Computed values

Crystal; Symmetry; Functional; a-axis length [Å]; b [Å]; Length of lattice vector c [Å]
As2B5P3; Imm2; DFT-r2SCAN; 3.276; 16.39; 4.631